Computed values

At the r2SCAN+rVV10//rev-vdW-DF2 level, the splitting of surface-bound NH3 into surface-bound NH2 and H on the Al/Co-terminated (110) face of CoAl already carrying 6.6 AlCl adsorbates per square nanometer (supercell area of 0.91 nm²) (remark: the same calculation in rev-vdW-DF2 missed its lab check on clean surfaces' barriers; any barrier to entering the layer is left out; the slab's lower magnetic state isn't used) shows a TS energy vs. gas-phase reactant of 0.05 eV.
At the r2SCAN on HSE06 geometries level, the V_N–Si_B complex in BN (boron nitride) (F-43m, cubic) (charge 0, spin 1, about C3v symmetry, nucleus: B with 4 N at 1.55 to 1.57 Å, 4.22 Å from the atom with the most spin, mean of 6 alike) (remark: in a test radical the isotropic part was over 25% off the all-electron value) shows an isotropic ¹¹B hyperfine coupling constant of 6.77 MHz and a ¹¹B anisotropic hyperfine constant b (A∥ = a + 2b) of 1.06 MHz.
At the rev-vdW-DF2 level, Zn(C2H5)2 on the Ir(111) surface at a hexafluoroacetylacetonate precoverage of 1.9 nm⁻² (1.61 nm² cell, hfac: hexafluoroacetylacetonate) (remark: this method missed its lab check on clean surfaces) shows an E_ads (negative if bound) of -1.81 eV.
According to r²SCAN, aluminum- and gadolinium-doped Pca2_1 Hf0.5Zr0.5O2 with the two dopants on 3.12% and 3.12% of the cation sites respectively and 1.56% of the O sites vacant for charge compensation (stress-free cell, one SQS of composition Hf15Zr15AlGdO63, uniform +P to -P reversal, polar ↔ spacer layers) (remark: the same calculation in r2SCAN+rVV10 missed its lab check; another path to the same state is lower; real films switch at far lower fields) has a homogeneous-switching coercive field from the path's steepest slope, forward of 12.7 MV/cm and a backward-switching intrinsic Ec, from the steepest gradient of the energy–polarization path of 7.6 MV/cm.
At the r2SCAN+rVV10 level, a bilayer of SnSSe (Se-Sn-S from the bottom) on HfSe2 in AbC BcA stacking (sites lettered from the bottom, anions in capitals, strained to a common lattice) (remark: not checked against measurements) shows a relative stacking energy (AbC AbC taken as zero) of 11.90 meV per unit cell, a perpendicular distance between facing atomic planes of neighbouring layers of 3.228 angstrom, an electrostatic potential offset between vacuum plateaus (top minus bottom) of -367.8 mV, an interlayer shear phonon frequency with the layers treated as rigid of 12.0 cm⁻¹, an ω_LBM (rigid layers) of 27.6 cm⁻¹ and an interlayer electron transfer (bottom to top) of 2.10 ×10¹² cm⁻².
According to HSE06 ΔSCF on r2SCAN+rVV10 geometries, a C atom (in a molecule with no bond to the surface; bonded to 3 H and C; one of 6 alike) of intact adsorbed SiH2(NHtBu)2 on (0001)-oriented α-Al2O3 with its surface hydroxylated to 15.3 bridging OH per nm² (coverage = 0.73/nm2) (remark: its lab check passed, but had no case like this) has a BE(C 1s) relative to E_vac of the surface prior to adsorption (single-line experimental calibration) of 289.44 eV.
At the rev-vdW-DF2//r2SCAN+rVV10 level, the reaction H2(g) + CH3* → H* + CH4(g) (exchange with a surface group; the molecule's H atom bonds to the surface group's C atom, and the rest of the molecule stays on the surface) at a surface In atom on InP (110) surface, otherwise clean (H bonded to a neighbouring P, A = 1.47 nm² per cell) (remark: not checked against measurements) shows an energy barrier measured from the adsorbed state of 1.24 eV, a transition state energy with respect to the isolated reactants of 1.16 eV, an Ea,rev (from adsorbed products) of 1.43 eV and an overall energy barrier including desorption (largest rise from any state to a later one) of 1.24 eV.
According to r²SCAN, a Ga atom (neighbours O at 1.82, 1.86 and 2.00 Å; nearest metal Zn at 2.55 Å; 1.9 Å from the defect) with the most spin in its sphere at an O vacancy holding one H (charge 0; as H on metal; the missing O was bonded to 1 In, 1 Ga and 2 Zn; nearest metals Zn at 1.9 Å, Ga at 1.9 Å, Zn at 2.4 Å, In at 2.4 Å and Ga at 2.6 Å) in amorphous In-Ga-Zn oxide (In:Ga:Zn = 3:2:1) (remark: not checked against measurements; a learned potential made the glass; this method's Ga and In couplings were 30 to 70% too small in two measured radicals; the isotropic part lacks core polarization; this form is never the stable one in HSE06) has an A_iso(⁶⁹Ga) of 1847 MHz, a ⁶⁹Ga principal hyperfine coupling (smallest in magnitude) of 1768 MHz, a principal ⁶⁹Ga HFCC (middle in magnitude) of 1772 MHz and a gallium-69 principal hyperfine parameter A of largest magnitude of 2001 MHz.
At the r²SCAN level, a Bi_La center in hexagonal lanthanum(III) oxide (P-3m1, trigonal) (μ_tot(q = +2) = 0 μB, μ_tot(q = +1) = 1 μB) (remark: one charge is never the lowest (negative U); such values missed their lab check) shows a relaxation energy in charge state +1, from the equilibrium geometry of charge state +2 of 1.48 eV.
According to r2SCAN-D4//ωB97X-D3(BJ), the gas-phase dissociative electron attachment e⁻ + LaCl2(OEt) → LaCl(OEt) + Cl⁻ (remark: not checked against measurements) has a reaction threshold energy from thermochemistry at 0 K of 1.68 eV.
At the PBE0-D3(BJ) on r2SCAN+rVV10 geometries level, the reaction Si-O + CH3OH → Si-OCH3 + H-O of one molecule with one Si-O bond in organosilicate glass (SiCOH) with one methyl group to each Si (modelled as Si22C22O33H66) (at the bond with the lowest transition state found) (remark: barely checked against measurements; the glass is a bond-switching model; probably about 0.2 eV too low, to judge by coupled cluster on molecules) shows a ΔE‡ relative to the molecule's lowest minimum beside the bond of 1.58 eV.
According to HSE06 on r2SCAN geometries, an In atom (bonded to 5 O; 2.95 Å from the defect) at an O vacancy holding two H (charge 0; as two H on metals; the missing O was bonded to 2 In and 1 Zn; nearest metals Zn at 1.9 Å, In at 2.2 Å, In at 2.4 Å, Zn at 3.2 Å and In at 3.4 Å) in a-In-Zn-O (cation ratio In:Zn = 5:1) (remark: such values missed their lab check, which had only other elements; a learned potential made the glass; the structure isn't a minimum in HSE06) has a nuclear quadrupole interaction constant C_Q(¹¹⁵In) of -165 MHz.